Computed values

| compound | space group | theory | result |
|---|---|---|---|
| K2AuOH | P21/m | r²SCAN | H 1s orbital occupancy per atom 0.3; VBM-referenced center of mass of the occupied H 1s partial DOS -4.70 eV |
| Ca$_{2}$LaGe$_{4}$ | Immm | r²SCAN | La 5d orbital occupancy per atom 2.2; occupied La 5d band centre relative to E$_{F}$ -2.29 eV; La 4f orbital occupancy per atom 0.2; occupied La 4f band centre relative to E$_{F}$ -1.28 eV; Ge 4s orbital occupancy per atom 1.5; occupied Ge 4s band centre relative to E$_{F}$ -8.80 eV |